Computed values

formula, symmetry, system, method, remark, surface energy [J/m²], experimental value
LaCo9Si4, "I4/mcm, no. 140", (101) facet, r²SCAN, -, 2.18, -
Cd2ZnO3, "Imm2, no. 44", (132) facet, r²SCAN, -, 0.95, -
ScGa, Cmcm, (111) surface, r²SCAN, -, 1.25, -
Cs2AgF6, I4/mmm, (213) surface, r²SCAN, -, 0.14, -
ZrTiZnN, "Cmcm, no. 63", (001) facet, r²SCAN, -, 1.85, -
TaMoB2, "Amm2, no. 38", (015) facet, r²SCAN, -, 3.31, -
TlSeS, "C2/c, no. 15", (001) facet, r2SCAN+rVV10, -, 0.27, -
ThRu2Ge2, "I4/mmm, no. 139", (103) facet, r²SCAN, -, 1.53, -
MnFeAl12, Amm2, (011) surface, r²SCAN, -, 1.35, -
CaRu2GeN, "Cmcm, no. 63", (001) facet, r²SCAN, -, 1.63, -
Sn5Se6, "C2/m, no. 12", (51-1) facet, r2SCAN+rVV10, -, 0.35, -
ZnBe3Te4, "P-43m, no. 215", (331) facet, r2SCAN+rVV10, -, 0.67, -
MgSnO3, R3c, (10-14) surface, r²SCAN, may be polar, 2.00, -
Mn2VGe, Fm-3m, (210) surface, r²SCAN, -, 1.56, -
HfMn3, "P3m1, no. 156", (11-22) facet, r²SCAN, -, 1.99, -
Pt7Cu, "Fm-3m, no. 225", (111) facet, r²SCAN, -, 1.72, -
ordered Cd0.5Zn0.5Te, "P-4m2, no. 115", (112) facet, r2SCAN+rVV10, -, 0.39, -
YTh2Si2, P4/mbm, (221) surface, r²SCAN, -, 1.43, -
Hf2BeSi, "P2_1/m, no. 11", (11-2) facet, r²SCAN, -, 2.16, -
CsMgI3, "P6_3/mmc, no. 194", (10-10) facet, r²SCAN, -, 0.08, -
ErMg3Ni8, "R3m, no. 160", "(11-26) facet, spin-unpolarized", r²SCAN, -, 1.84, -
stishovite (SiO2), "P4_2/mnm, no. 136", (310) facet, r²SCAN, -, 1.66, SiO2 (phase not stated): mean surface energy 0.307 J/m² (silica)
P4Se5, Pna21, (211) surface, r2SCAN+D4, -, 0.17, -
Rb3BAs2, "C2/c, no. 15", (11-1) facet, r²SCAN, -, 0.20, -
TiGeO4, "Cmmm, no. 65", (110) facet, r²SCAN, -, 1.05, -
ScNiSi3, "Cmmm, no. 65", "(101) facet, spin-unpolarized", r²SCAN, -, 1.61, -
Cu3Mo2O9, P-1, (121) surface, r²SCAN, -, 0.44, -
Na2CaI4, "Cmmm, no. 65", (201) facet, r2SCAN+rVV10, -, 0.22, -
Ba2PI, "R-3m, no. 166", (0001) facet, r²SCAN, -, 0.33, -
YPd4Au3, Pmma, (221) surface, r²SCAN, -, 1.26, -
TaCuAl, "Amm2, no. 38", (110) facet, r²SCAN, -, 2.35, -
Sc3RhC4, "C2/m, no. 12", (001) facet, r²SCAN, -, 1.76, -